Computed values

Formula, System, Functional, ΔE_el(doublet → quartet) [eV]
gaseous FeCpMe(CO)2⁻, "doublet, anion of: dicarbonyl(cyclopentadienyl)(methyl)iron", r2SCAN-D4//ωB97X-D3(BJ), 0.70
gaseous Pd(OH)(hfac)⁺, "doublet, cation of: (hexafluoroacetylacetonato)(hydroxo)palladium", PBE0-D3(BJ)//ωB97X-D3(BJ), 0.79
gaseous Fe(dmbd)(CO)3⁺, "doublet, cation of: tricarbonyl(2,3-dimethylbutadiene)iron", r2SCAN-D4//ωB97X-D3(BJ), 1.31